We ran r²SCAN on a neutral carbon-on-germanium antisite in a sheet of GeC (periodic cell with 32 atoms) and found that its electron affinity is 3.11 eV.

When WSiC2 (P3m1, no. 156) is calculated with r²SCAN, the density of states within about 0.4 eV of the Fermi level is 0.326 states/eV per atom.

When LiCa2Mg2B3N6 (Fmmm, no. 69) is calculated with LDA (remark: doubtful: it includes the strain energy of another functional's geometry), the energy of formation is -1.18 eV per atom.

When MnFe2 (P-3m1, no. 164) is calculated with SevenNet-l3i5 (machine-learned potential), the volume is 11.2 Å³ per atom.

We ran PBEsol on CaAgAs (P31m, no. 157) and found that its calculated gap between filled and empty levels is 0.079 eV.

We ran rVV10 on Sn2PtS3Se3 (Cm, no. 8) and found that its energy of formation is -0.40 eV per atom.

We ran PBEsol on B6N3As2P (Cm, no. 8) and found that its density is 4.361 g/cm³, its mean distance to the nearest neighbour is 1.692 Å, its lattice constant a is 15.33 Å, its lattice constant b is 2.930 Å, its lattice constant c is 4.879 Å and its β of the conventional cell is 90.14 °.

When the (110) surface of TiMoSi4 (F222) (8.2 Å film) is calculated with PBE, the mean distance to the nearest neighbour is 2.489 Å, the distance between the film's outermost nuclei is 7.333 Å and the shortest distance between two atoms is 2.425 Å.

When Ge3Si2C (Cm, no. 8) is calculated with r²SCAN, the density of states within about 0.4 eV of the Fermi level is 0.069 states/eV per atom.

We ran PBE on CaIn2 (P6_3/mmc, no. 194) and found that its density of states within about 0.4 eV of the Fermi level is 0.203 states/eV per atom.

We ran PBEsol on a (010)-oriented surface of HfTiO4 (P2_1/m, no. 11) (3.8-Å-thick slab) and found that its surface energy is 0.51 J/m².

We ran PBE on a (100)-oriented surface of AgCoGaO3 (Pmn2_1, no. 31) (4.0-Å-thick slab) and found that its density of states within about 0.2 eV of the Fermi level is 0.371 states/eV per atom, its spin polarisation near the Fermi level is -74.80 % and its largest spin moment on one atom is 2.345 μB.

When vacancy-ordered double perovskite Cs2SnCl6 is calculated with PBE, the longitudinal speed of sound in a polycrystal is 2.107 km/s, the transverse speed of sound in a polycrystal is 1.166 km/s and the elastic Debye temperature is 118.8 K.

When K2PbP3 (R-3m, no. 166) is calculated with LDA, the highest zone-centre vibration of the computed cell is 187.6 cm⁻¹.

We ran LDA on P substituting for O in Na4OBr2 (I4/mmm) (1 in 5) and found that its substitution energy is 6.09 eV.

When CuCrHfSe4 (P2/m, no. 10) is calculated with PBEsol, the lattice constant a is 6.230 Å, the lattice constant b is 3.674 Å and the lattice constant c is 11.91 Å.

When a (11-20)-oriented surface of CdZnSeTe (R3m, no. 160) (4.3-Å-thick slab) is calculated with PBEsol, the electron affinity is 3.48 eV.

When InAlO3 (C2/m, no. 12) is calculated with PBE+D3(BJ) (remark: doubtful), the hole mass (harmonic mean over directions) is 5.958 m_e.

When a (11-20)-oriented surface of Al2AsSb (P3m1, no. 156) (12.5-Å-thick slab) is calculated with PET-MAD-S 1.6 (machine-learned potential), the surface energy is 0.57 J/m².

When a (10-10) film of ZnTe (about 7 Å thick) is calculated with HSE06, the ionization potential is 5.69 eV.

We ran HSE06@PBE on a (11-20)-oriented surface of KNaF2 (R-3m, no. 166) (8.7-Å-thick slab) and found that its calculated smallest direct gap is 6.757 eV.

When MoPt3SSe4Te3 (Pm, no. 6) is calculated with rev-vdW-DF2, the mean distance from Mo to its 6 nearest neighbours is 2.556 Å and the mean distance from Pt to its 6 nearest neighbours is 2.652 Å.

When bismuth incorporated on the strontium sublattice in cubic SrTiO3 (1 out of 8) is calculated with PBEsol, the lattice constant a is 3.888 Å, the mean distance from the doped site to its 12 nearest neighbours is 2.713 Å and the change in volume per atom is 0.095 %.

We ran r2SCAN+D3(BJ) on a sheet of VF4 (P21/c) (1 layer) and found that its energy of formation is -3.05 eV per atom.